DFT results

According to PBEsol, Y2Fe3CoB4 (C222) has a mean Fe–neighbor distance (4 nearest neighbors) of 1.976 angstrom. According to PBEsol, Y2FeCo3B4 (C222) has a mean Fe–neighbor distance (4 nearest neighbors) of 1.965 angstrom.